With r2SCAN+rVV10, we obtain for ordered Sc₀.₂₅In₀.₂₅Al₀.₅N in P2/m a calculated largest eigenvalue gap in the neighborhood of the Fermi level of 2.277 eV and a calculated occupied-unoccupied gap of 2.277 eV.